{"compound": "(CH3)2NNH2 adsorbed on (0001)-oriented Ru precovered with ethylbenzene at 1.3 × 10¹⁴ molecules/cm²", "system": "1.59 nm² cell, PhEt: ethylbenzene", "method": "optB88-vdW//rev-vdW-DF2", "remark": "the same calculation in rev-vdW-DF2 missed its lab check on clean surfaces; the clean surface's cell may differ in width", "change in adsorption energy from the clean surface (positive if weaker) [eV]": 0.35}
{"compound": "HI adsorbed on CO-precovered Rh(111) with 9.9 CO per nm²", "system": "A = 1.01 nm²", "method": "rev-vdW-DF2", "remark": "this method missed its lab check on clean surfaces; the layer rearranges into a higher form than its reference, and a lower one may exist; an adsorbed state may be short-lived", "change in adsorption energy from the clean surface (positive if weaker) [eV]": 0.20}